Calculated properties

At the r²SCAN+rVV10 level, a free-standing ZrO2 slab (parent phase: monoclinic P21/c, orientation: (110), cation layers: 8) (H2O coverage of 4 per 39 Å² on each side) (remark: not checked against measurements) shows a cation layer 1–2 spacing (surface layer = 1, avg. of both sides) of 1.558 Å, a cation layer 2–3 spacing (surface layer = 1, avg. of both sides) of 2.088 Å, a cation layer 3–4 spacing (surface layer = 1, avg. of both sides) of 1.546 Å and a cation layer 4–5 spacing (surface layer = 1, avg. of both sides) of 2.104 Å.
According to r²SCAN+rVV10, a free-standing (011) film of 8 cation layers cut from polar orthorhombic (Pca21) Hf0.5Zr0.5O2 (polar axis c, Hf and Zr in alternate planes, with 1 × (O replaced by 2 Cl) on each face per 37 Å² cell, faces named by its polarization as cut) (remark: not checked against measurements; the film left that phase as it relaxed, and what it became depends on the search) has an interlayer spacing between cation layers 1 and 2 (numbered from the positively polarized surface) of 1.509 Å, an interlayer spacing between cation layers 2 and 3 (numbered from the positively polarized surface) of 1.971 Å, an interlayer spacing between cation layers 3 and 4 (numbered from the positively polarized surface) of 1.704 Å, an interlayer spacing between cation layers 4 and 5 (numbered from the positively polarized surface) of 1.859 Å, an interlayer spacing between cation layers 5 and 6 (numbered from the positively polarized surface) of 1.737 Å and an interlayer spacing between cation layers 6 and 7 (numbered from the positively polarized surface) of 1.935 Å.